Task: estimate the r2SCAN result for a Ga atom (bonded to 4 O; to 5 O without the defect; 2.79 Å from the defect) at an O vacancy (charge 0; the missing O was bonded to 1 In and 2 Ga; nearest metals In at 1.7 Å, Ga at 1.8 Å, Ga at 2.8 Å, Ga at 3.1 Å and In at 3.3 Å) in In-Ga-O in the amorphous phase (In:Ga at. ratio 1:2) (remark: not checked against measurements; a learned potential made the glass; includes a lasting rearrangement of the glass; with the core hole its sign may differ).
Answer: initial-state Ga 1s binding-energy shift (relative to its element's mean in the defect-free film) 0.39 eV and initial-state Ga 1s binding-energy shift (relative to the same atom without the defect) 0.07 eV

Q: What does r2SCAN give for a Ga atom (bonded to 4 O; 3.88 Å from the defect) at interstitial H (charge -1; as H on metal; nearest metals Ga at 1.6 Å, In at 2.3 Å, In at 2.9 Å, In at 3.5 Å and In at 3.6 Å) in In-Ga-O in the amorphous phase (In:Ga at. ratio 2:1) (remark: not checked against measurements; a learned potential made the glass; usually not the lowest form at this charge; includes a lasting rearrangement of the glass; without the cell's charged background, about 0.2 eV higher per unit of positive charge; with the core hole its sign may differ)?
A: The initial-state Ga 1s binding-energy shift (relative to its element's mean in the defect-free film) is 0.12 eV and the initial-state Ga 1s binding-energy shift (relative to the same atom without the defect) is -0.04 eV.

Task: estimate the r2SCAN result for a Ga atom (with a share of the trapped electrons; neighbours O at 1.89, 1.94 and 1.96 Å; nearest metal Ga at 2.55 Å; 1.41 Å from the defect) at an O vacancy (charge 0; the missing O was bonded to 3 Ga; nearest metals Ga at 1.4 Å, Ga at 1.7 Å, Ga at 2.8 Å, Ga at 3.1 Å and Ga at 3.3 Å) in amorphous In-Ga oxide (In:Ga = 1:5) (remark: not checked against measurements; a learned potential made the glass; includes a lasting rearrangement of the glass; with the core hole its sign may differ).
Answer: initial-state Ga 1s binding-energy shift (relative to its element's mean in the defect-free film) -0.34 eV and initial-state Ga 1s binding-energy shift (relative to the same atom without the defect) -0.12 eV

Q: What does r2SCAN give for a Ga atom (bonded to 4 O; 3.50 Å from the defect) at an O vacancy (charge 0; the missing O was bonded to 1 Ga and 2 Zn; nearest metals Ga at 1.4 Å, Zn at 1.5 Å, Zn at 1.8 Å, Ga at 3.3 Å and Ga at 3.4 Å) in Ga-Zn-O in the amorphous phase (Ga:Zn at. ratio 1:1) (remark: not checked against measurements; a learned potential made the glass; with the core hole its sign may differ)?
A: The initial-state Ga 1s binding-energy shift (relative to its element's mean in the defect-free film) is 0.02 eV and the initial-state Ga 1s binding-energy shift (relative to the same atom without the defect) is 0.00 eV.

Q: What does r2SCAN give for a Ga atom (with a share of the trapped electrons; neighbours O at 1.88, 1.90 and 1.95 Å; nearest metal In at 2.61 Å; 2.33 Å from the defect) at interstitial H (charge -1; as a hydroxyl; nearest metals Ga at 2.3 Å, In at 2.4 Å, Ga at 2.6 Å, In at 2.6 Å and In at 3.4 Å) in In-Ga-O in the amorphous phase (In:Ga at. ratio 3:1) (remark: not checked against measurements; a learned potential made the glass; it may ionize in a larger cell; metals trap two of the electrons, and in HSE06 such forms are almost never as stable as charge +1; without the cell's charged background, about 0.2 eV higher per unit of positive charge; with the core hole its sign may differ)?
A: The initial-state Ga 1s binding-energy shift (relative to its element's mean in the defect-free film) is 0.08 eV and the initial-state Ga 1s binding-energy shift (relative to the same atom without the defect) is 0.37 eV.

Q: What does r2SCAN give for a Ga atom (bonded to 4 O; 3.94 Å from the defect) at an O vacancy with one H 2.3 Å away (charge -1; as H on metal; the missing O was bonded to 3 In and 1 Ga; the metals nearest to the vacant site are In at 1.9 Å, In at 1.9 Å, Ga at 2.1 Å, In at 2.6 Å and Ga at 3.6 Å) in amorphous InGaZnO4 (remark: not checked against measurements; a learned potential made the glass; it may ionize in a larger cell; metals trap two of the electrons, and in HSE06 such forms are almost never as stable as charge +1; without the cell's charged background, about 0.2 eV higher per unit of positive charge; with the core hole its sign may differ)?
A: The initial-state Ga 1s binding-energy shift (relative to its element's mean in the defect-free film) is 0.17 eV and the initial-state Ga 1s binding-energy shift (relative to the same atom without the defect) is 0.01 eV.

Task: estimate the r2SCAN result for a Ga atom (bonded to 4 O; 3.28 Å from the defect) at an O vacancy (charge 0; the missing O was bonded to 4 In; nearest metals In at 1.7 Å, In at 2.1 Å, In at 2.1 Å, In at 2.3 Å and Ga at 3.3 Å) in amorphous In-Ga-Zn oxide (In:Ga:Zn = 3:2:1) (remark: not checked against measurements; a learned potential made the glass; with the core hole its sign may differ).
Answer: initial-state Ga 1s binding-energy shift (relative to its element's mean in the defect-free film) 0.31 eV and initial-state Ga 1s binding-energy shift (relative to the same atom without the defect) 0.17 eV

Task: estimate the r2SCAN result for a Ga atom (bonded to 4 O; 3.44 Å from the defect) at interstitial H (charge -1; as a hydroxyl; nearest metals Zn at 2.4 Å, Zn at 2.5 Å, Zn at 2.6 Å, Zn at 2.6 Å and Ga at 3.2 Å) in amorphous Ga-Zn oxide (Ga:Zn = 1:2) (remark: not checked against measurements; a learned potential made the glass; metals trap two of the electrons, and in HSE06 such forms are almost never as stable as charge +1; includes a lasting rearrangement of the glass; without the cell's charged background, about 0.2 eV higher per unit of positive charge; with the core hole its sign may differ).
Answer: initial-state Ga 1s binding-energy shift (relative to its element's mean in the defect-free film) -0.18 eV and initial-state Ga 1s binding-energy shift (relative to the same atom without the defect) -0.30 eV

Q: What does r2SCAN give for a Ga atom (bonded to 4 O; 2.91 Å from the defect) at an O vacancy holding one H (charge -1; as H on metal; the missing O was bonded to 2 In and 2 Zn; nearest metals In at 1.4 Å, In at 2.3 Å, Zn at 2.4 Å, Zn at 3.1 Å and Zn at 3.1 Å) in amorphous oxide with a metal composition of In:Ga:Zn = 2:1:3 (remark: not checked against measurements; a learned potential made the glass; it may ionize in a larger cell; metals trap two of the electrons, and in HSE06 such forms are almost never as stable as charge +1; without the cell's charged background, about 0.2 eV higher per unit of positive charge; with the core hole its sign may differ)?
A: The initial-state Ga 1s binding-energy shift (relative to its element's mean in the defect-free film) is 0.32 eV and the initial-state Ga 1s binding-energy shift (relative to the same atom without the defect) is 0.00 eV.

Task: estimate the r2SCAN result for a Ga atom (bonded to 6 O; 2.74 Å from the defect) at interstitial H (charge -1; as a hydroxyl; nearest metals Ga at 2.3 Å, In at 2.6 Å, In at 2.7 Å, Ga at 2.7 Å and Ga at 2.7 Å) in In-Ga-O in the amorphous phase (In:Ga at. ratio 1:1) (remark: not checked against measurements; a learned potential made the glass; metals trap two of the electrons, and in HSE06 such forms are almost never as stable as charge +1; includes a lasting rearrangement of the glass; without the cell's charged background, about 0.2 eV higher per unit of positive charge; with the core hole its sign may differ).
Answer: initial-state Ga 1s binding-energy shift (relative to its element's mean in the defect-free film) -0.19 eV and initial-state Ga 1s binding-energy shift (relative to the same atom without the defect) 0.09 eV

Task: estimate the r2SCAN result for a Ga atom (bonded to 4 O; 3.51 Å from the defect) at an O vacancy holding one H (charge -1; as H on metal; the missing O was bonded to 4 Zn; nearest metals Zn at 1.9 Å, Zn at 2.0 Å, Zn at 2.1 Å, Zn at 2.2 Å and Zn at 3.4 Å) in Ga-Zn-O in the amorphous phase (Ga:Zn at. ratio 1:5) (remark: not checked against measurements; a learned potential made the glass; it may ionize in a larger cell; metals trap two of the electrons, and in HSE06 such forms are almost never as stable as charge +1; without the cell's charged background, about 0.2 eV higher per unit of positive charge; with the core hole its sign may differ).
Answer: initial-state Ga 1s binding-energy shift (relative to its element's mean in the defect-free film) -0.35 eV and initial-state Ga 1s binding-energy shift (relative to the same atom without the defect) -0.05 eV

Task: estimate the r2SCAN result for a Ga atom (neighbours O at 1.84, 1.85, 1.86 and 1.98 Å; nearest metal In at 2.99 Å; 2.72 Å from the defect) at interstitial H (charge +1; as a hydroxyl; nearest metals In at 2.6 Å, In at 2.7 Å, Ga at 2.7 Å, In at 2.8 Å and In at 3.0 Å) in amorphous oxide with a metal composition of In:Ga:Zn = 2:1:2 (remark: not checked against measurements; a learned potential made the glass; without the cell's charged background, about 0.2 eV higher per unit of positive charge; with the core hole its sign may differ).
Answer: initial-state Ga 1s binding-energy shift (relative to its element's mean in the defect-free film) 0.32 eV and initial-state Ga 1s binding-energy shift (relative to the same atom without the defect) 0.37 eV

Q: What does r2SCAN give for a Ga atom (with a share of the trapped electrons; neighbours O at 1.84, 1.87 and 1.90 Å; nearest metal In at 2.65 Å; 1.56 Å from the defect) at an O vacancy with one H 2.6 Å away (charge -1; as H on metal; the missing O was bonded to 1 In, 1 Ga and 2 Zn; the metals nearest to the vacant site are Ga at 1.6 Å, In at 1.7 Å, Zn at 2.2 Å, Zn at 2.3 Å and Zn at 3.6 Å) in amorphous oxide with a metal composition of In:Ga:Zn = 2:1:1 (remark: not checked against measurements; a learned potential made the glass; metals trap two of the electrons, and in HSE06 such forms are almost never as stable as charge +1; without the cell's charged background, about 0.2 eV higher per unit of positive charge; with the core hole its sign may differ)?
A: The initial-state Ga 1s binding-energy shift (relative to its element's mean in the defect-free film) is 0.00 eV and the initial-state Ga 1s binding-energy shift (relative to the same atom without the defect) is 0.07 eV.

Task: estimate the r2SCAN result for a Ga atom (with a share of the trapped electrons; neighbours O at 1.86, 1.87 and 1.92 Å; nearest metal Ga at 2.43 Å; 2.77 Å from the defect) at an O vacancy (charge 0; the missing O was bonded to 3 Ga; nearest metals Ga at 1.4 Å, Ga at 2.2 Å, Ga at 2.8 Å, Zn at 3.3 Å and Ga at 3.3 Å) in Ga-Zn-O in the amorphous phase (Ga:Zn at. ratio 2:1) (remark: not checked against measurements; a learned potential made the glass; with the core hole its sign may differ).
Answer: initial-state Ga 1s binding-energy shift (relative to its element's mean in the defect-free film) -0.28 eV and initial-state Ga 1s binding-energy shift (relative to the same atom without the defect) -0.13 eV

Q: What does r2SCAN give for a Ga atom (bonded to 4 O; 3.54 Å from the defect) at an O vacancy with one H 3.0 Å away (charge -1; as H on metal; the missing O was bonded to 2 Ga and 1 Zn; the metals nearest to the vacant site are Zn at 1.8 Å, In at 2.0 Å, In at 2.5 Å, Ga at 3.3 Å and Ga at 3.5 Å) in amorphous oxide with a metal composition of In:Ga:Zn = 2:3:1 (remark: not checked against measurements; a learned potential made the glass; metals trap two of the electrons, and in HSE06 such forms are almost never as stable as charge +1; includes a lasting rearrangement of the glass; without the cell's charged background, about 0.2 eV higher per unit of positive charge; with the core hole its sign may differ)?
A: The initial-state Ga 1s binding-energy shift (relative to its element's mean in the defect-free film) is -0.36 eV and the initial-state Ga 1s binding-energy shift (relative to the same atom without the defect) is 0.22 eV.

Task: estimate the r2SCAN result for a Ga atom (bonded to 4 O; 3.33 Å from the defect) at an O vacancy holding one H (charge -1; as H on metal; the missing O was bonded to 2 Ga and 1 Zn; nearest metals Ga at 1.4 Å, Ga at 1.8 Å, Zn at 2.8 Å, Ga at 3.2 Å and Ga at 3.3 Å) in Ga-Zn-O in the amorphous phase (Ga:Zn at. ratio 5:1) (remark: not checked against measurements; a learned potential made the glass; metals trap two of the electrons; without the cell's charged background, about 0.2 eV higher per unit of positive charge; with the core hole its sign may differ).
Answer: initial-state Ga 1s binding-energy shift (relative to its element's mean in the defect-free film) 0.17 eV and initial-state Ga 1s binding-energy shift (relative to the same atom without the defect) 0.09 eV

Task: estimate the r2SCAN result for a Ga atom (bonded to 4 O; 2.92 Å from the defect) at an O vacancy holding two H (charge +2; as one H on metal and a hydroxyl; the missing O was bonded to 1 In, 1 Ga and 1 Zn; nearest metals Ga at 2.0 Å, In at 2.2 Å, Zn at 2.2 Å, Ga at 3.2 Å and Ga at 3.8 Å) in amorphous oxide with a metal composition of In:Ga:Zn = 1:4:1 (remark: not checked against measurements; a learned potential made the glass; without the cell's charged background, about 0.2 eV higher per unit of positive charge; with the core hole its sign may differ).
Answer: initial-state Ga 1s binding-energy shift (relative to its element's mean in the defect-free film) 0.00 eV and initial-state Ga 1s binding-energy shift (relative to the same atom without the defect) 0.04 eV

Q: What does r2SCAN give for a Ga atom (bonded to 4 O; 3.80 Å from the defect) at an O vacancy holding one H (charge +1; as H on metal; the missing O was bonded to 2 Ga and 1 Zn; nearest metals Ga at 1.8 Å, Zn at 2.0 Å, Ga at 2.8 Å, Zn at 3.3 Å and Ga at 3.5 Å) in amorphous In-Ga-Zn oxide (In:Ga:Zn = 1:3:2) (remark: not checked against measurements; a learned potential made the glass; includes a lasting rearrangement of the glass; without the cell's charged background, about 0.2 eV higher per unit of positive charge; with the core hole its sign may differ)?
A: The initial-state Ga 1s binding-energy shift (relative to its element's mean in the defect-free film) is 0.06 eV and the initial-state Ga 1s binding-energy shift (relative to the same atom without the defect) is -0.02 eV.

Q: What does r2SCAN give for a Ga atom (bonded to 5 O; 3.46 Å from the defect) at an O vacancy holding one H (charge +1; as H on metal; the missing O was bonded to 1 In, 1 Ga and 2 Zn; nearest metals Zn at 1.9 Å, Zn at 2.0 Å, Ga at 2.4 Å, In at 2.4 Å and Zn at 2.9 Å) in amorphous oxide with a metal composition of In:Ga:Zn = 1:3:6 (remark: not checked against measurements; a learned potential made the glass; without the cell's charged background, about 0.2 eV higher per unit of positive charge; with the core hole its sign may differ)?
A: The initial-state Ga 1s binding-energy shift (relative to its element's mean in the defect-free film) is 0.07 eV and the initial-state Ga 1s binding-energy shift (relative to the same atom without the defect) is 0.15 eV.

Task: estimate the r2SCAN result for a Ga atom (neighbours O at 1.82, 1.83 and 1.94 Å; H at 1.55 Å; nearest metal Ga at 2.84 Å; 1.55 Å from the defect) at an O vacancy holding two H (charge 0; as two H on metals; the missing O was bonded to 3 Ga; nearest metals Ga at 1.7 Å, Ga at 2.1 Å, Ga at 2.9 Å, Ga at 3.2 Å and Ga at 3.5 Å) in amorphous Ga2O3 (a-Ga2O3) (remark: not checked against measurements; a learned potential made the glass; with the core hole its sign may differ).
Answer: initial-state Ga 1s binding-energy shift (relative to its element's mean in the defect-free film) -0.70 eV and initial-state Ga 1s binding-energy shift (relative to the same atom without the defect) -0.73 eV

Q: What does r2SCAN give for a Ga atom (bonded to 4 O; 2.89 Å from the defect) at an O vacancy with one H 2.4 Å away (charge -1; as H on metal; the missing O was bonded to 2 In, 1 Ga and 1 Zn; the metals nearest to the vacant site are In at 1.5 Å, In at 1.8 Å, Zn at 2.6 Å, Ga at 2.9 Å and Zn at 3.7 Å) in amorphous oxide with a metal composition of In:Ga:Zn = 5:1:3 (remark: not checked against measurements; a learned potential made the glass; it may ionize in a larger cell; metals trap two of the electrons, and in HSE06 such forms are almost never as stable as charge +1; without the cell's charged background, about 0.2 eV higher per unit of positive charge; with the core hole its sign may differ)?
A: The initial-state Ga 1s binding-energy shift (relative to its element's mean in the defect-free film) is 0.10 eV and the initial-state Ga 1s binding-energy shift (relative to the same atom without the defect) is 0.00 eV.